Simulation summary

Compound	System	Method	Site spin magnetisation (Voronoi-cell integration) [electrons]
Si-I	substitutional Mo atom, charge -1, spin 1/2, about D2d symmetry, nucleus: Si with 4 Si at 2.36 Å, 6.67 Å from the atom with the most spin, mean of 8 alike	HSE	0.000